Simulation summary

Calculations on trigonal As2MgZn2 [P-3m1] with G₀W₀@r2SCAN yield a G0W0-corrected r2SCAN minimum direct band gap of 1.70 eV and an offset of the smallest direct gap above the band gap in G0W0 starting from r2SCAN of 0.81 eV.
Calculations on dolomite C2CaMgO6 [R-3] (start: r²SCAN) with G₀W₀@r2SCAN yield a G0W0-corrected r2SCAN minimum direct band gap of 9.65 eV and an offset of the smallest direct gap above the band gap in G0W0 starting from r2SCAN of 0.57 eV.
Calculations on BaSi2O5 [Pnma] (start: r²SCAN) with G₀W₀@r2SCAN yield a G0W0-corrected r2SCAN minimum direct band gap of 8.16 eV and an offset of the smallest direct gap above the band gap in G0W0 starting from r2SCAN of 0.17 eV.
Calculations on CdS2O7 [P-1] (start: r²SCAN) with G₀W₀@r2SCAN yield a G0W0-corrected r2SCAN minimum direct band gap of 8.14 eV and an offset of the smallest direct gap above the band gap in G0W0 starting from r2SCAN of 0.02 eV.